First-principles data

zinc-blende GaP (No. 216), (110) surface plane, 11.5 Å thick by LAK -> electron affinity χ 4.03 eV [measured: electron affinity 3.45 eV (single crystal, (110) face, cleaved surface, approximate preliminary value, photoemission)]
SnS2 (No. 122), (110) surface plane, 13.0 Å thick by DFT-PBE -> electron affinity χ 5.12 eV [measured: SnS2 (P-3m1): electron affinity 4.16 eV (single crystal, 300 K, slight surface contamination, possible band bending, XPS and IPES)]
WMoO4 (No. 8), isolated sheet, 3-layer by PBE+D3(BJ) -> electron affinity χ 5.36 eV
Hf2Sn2TeS3Se4, isolated sheet by DFT-PBE -> electron affinity χ 5.72 eV
PbSnSSe (No. 160), (11-20) surface plane, 4.2 Å thick by HSE06@PBE -> electron affinity χ 3.20 eV
In2Ga2As3Sb (No. 160), (11-20) surface plane, 6.4 Å thick by DFT-PBEsol -> electron affinity χ 4.66 eV
orthorhombic Sb2Se3, isolated sheet, 2-layer by TPSS -> electron affinity χ 4.21 eV [measured: Sb2Se3 (Pnma): electron affinity 4.15 eV]
InAl3P4 (P3m1), (11-20) surface, 7.9 Å film by DFT-PBE -> electron affinity χ 3.79 eV
Ba2LaSbO6 (No. 12), (010) surface plane, 6.1 Å thick by rev-vdW-DF2 -> electron affinity χ 3.14 eV
In3P2Sb (I-4m2), (100) surface, 6.5 Å film by DFT (LDA) -> electron affinity χ 4.85 eV
ScGeBiTe4, sheet by DFT-r2SCAN (remark: doubtful) -> electron affinity χ 5.00 eV
InScN2 (P3m1), (11-20) surface, 5.3 Å film by DFT-PBEsol -> electron affinity χ 3.55 eV
Na3ClI2 (P-3m1), (11-20) surface, 8.8 Å film by DFT-HSE06 -> electron affinity χ 2.13 eV
SnSiO4 (No. 65), (010) surface plane, 9.8 Å thick by DFT-PBE -> electron affinity χ 5.74 eV
ZnS, (10-10) thin film, ca. 13 Å thick, outermost sulfur exchanged for selenium by DFT-r2SCAN -> electron affinity χ 3.62 eV
LiAlO2 (No. 92), (001) surface plane, 6.3 Å thick by PBE+D3(BJ) -> electron affinity χ 2.48 eV